With r2SCAN, we obtain for tetragonal Li<sub>2</sub>ZnSiS<sub>4</sub> [No. 82] a volume of 19.4 Å³/atom.